crystal	space group	method	mean bond length between the Co site and its 12 nearest neighbours [Å]
Ru2RhCo	P2/m	r2SCAN	2.626
Co2Fe	C2/c	PBEsol	2.473